- isolated Ar atom on unsupported monolayer MoSe2 (1H phase) with one upper-surface Se vacancy, at the saddle point for passage through the sheet: RPBE-D3(0) on r2SCAN+rVV10 geometries (remark: bonds of the sheet break open; new bonds form within the sheet) size of the largest atomic moment that opposes the main one (in its PAW sphere) 0.43 μB, size of the largest atomic moment (in its PAW sphere) 0.43 μB